{"compound": "hydroxylated (101) face of α-cristobalite SiO2 with 4.9 OH nm⁻² present as single silanols", "system": "band of the bend of CH bonded to two C and Hf (the 2nd highest in wavenumber of 6 such; 2 modes per cell) at the reacting site before the step O-Hf(C5H5)2Cl* + H2O → O-Hf(C5H5)2(OH)* + HCl (earlier: HfCp2Cl2 binds at O-H and loses Cl as HCl), 1.6 nm² cell", "method": "rev-vdW-DF2", "remark": "such values missed their lab check in r2SCAN+rVV10", "intensity-weighted mean harmonic frequency [cm^-1]": 1247}
{"compound": "bare a-InGaZnO4", "system": "band of the symmetric Zn-O stretch of O bonded to Al and three Zn (mixed with the motion of the slab's own bonds; one mode per cell) at the reacting site before the step AlMe2* → AlMe* + Me* (earlier: AlMe3 monomer dissociates at its bond to Me), 1.2 nm² cell", "method": "GGA-PBEsol", "remark": "such values missed their lab check in r2SCAN+rVV10; one small patch, and a learned potential made the glass; less sure, as it couples to atoms that were held", "vibrational frequency in the harmonic approximation [cm^-1]": 503}
{"compound": "wurtzite GaN", "space_group": "No. 186", "system": "Be_i-Fe_Ga complex, charge +2, Cs symmetry, local vibrational mode: the 2nd highest of 5", "method": "r²SCAN", "vibrational frequency in the harmonic approximation [cm^-1]": 820}
{"compound": "a-Si3N4 with 4.3 NH2 sites/nm² and 4.3 NH sites/nm²", "system": "band of the antisymmetric N-H stretch of hydrogen-bonded NH2 bonded to Si (one mode per cell) at the reacting site before the step N-H* + SiMe3(NMe2) → N-SiMe3* + HNMe2, 1.2 nm² cell", "method": "r2SCAN+rVV10", "remark": "such values missed their lab check in r2SCAN+rVV10; one small patch, and a learned potential made the glass", "vibrational frequency in the harmonic approximation [cm^-1]": 3643, "harmonic frequency of the deuterated isotopologue (D replacing H) [cm^-1]": 2690}